DFT results

Task: estimate the r²SCAN+rVV10 result for yttrium silver copper telluride (YAgCuTe$_{3}$) in P2$_{1}$/m.
Answer: states at the Fermi level 0.47 per eV per atom